- OsZnSrO5 [C2/c]: r2SCAN formation energy -1.82 eV per atom
- TaCsS3 [P6_3/mmc]: HSEsol formation energy -1.25 eV per atom